| Compound | Space group | System | Functional | Remark | Principal component of A(¹⁷⁷Hf) with the smallest absolute value [MHz] | Intermediate-magnitude principal value of the ¹⁷⁷Hf hyperfine tensor [MHz] | ¹⁷⁷Hf principal hyperfine coupling constant (largest in magnitude) [MHz] |
|---|---|---|---|---|---|---|---|
| HfO2 | Pca21 | La on Hf's site next to Mg on Hf's site, charge 0, spin 1/2, about C1 symmetry, nucleus: Hf with 7 O at 2.05 to 2.22 Å, 2.17 Å from the atom with the most spin | hybrid DFT (HSE06) | the electron may be partly the host's own; the isotropic part lacks core polarization | -15.8 | -17.1 | -17.4 |